Simulation summary

Al at the (10-11)[1-210] symmetric tilt grain boundary in hcp Ru (1.52 solute atoms per nm²) was studied in RPBE (remark: the same calculation in r2SCAN missed its lab check), where its min. E_seg, E(most stable segregation site) − E(most stable site in bulk Ru) equals -0.46 eV.